Computed values

r²SCAN predicts that Ir on Zn's site in zinc-blende ZnS [F-43m] (remark: this charge state isn't settled) has a nearest-neighbor Ir-S distance (charge state +1) of 2.30 Å and an off-center distance of the Ir dopant, charge state +1 of 0.03 Å.